First-principles data

Calculations on Ga-site Pt (PtGa) in wurtzite gallium nitride (neutral defect with 3 unpaired electrons, directionally averaged) with HSE06 (partly with r²SCAN force constants) + T-matrix and Boltzmann transport (remark: the same calculation in r2SCAN missed its lab check; leaves out scattering by the defect's spin or reorientation) yield a kL (300 K, defect conc. 1e17 cm⁻³) of 237 W/mK, a lattice thermal conductivity at 300 K for a defect concentration of 1 × 10¹⁸ cm⁻³ of 225 W/mK, a lattice heat conductivity for 1 × 10¹⁹ defects per cubic centimeter at 300 K of 184 W/mK, a lattice contribution to the thermal conductivity at 300 K with 1 × 10²⁰ defects per cm³ of 96.4 W/mK and a lattice thermal conductivity at 300 K for a defect concentration of 1 × 10²¹ cm⁻³ of 30.6 W/mK.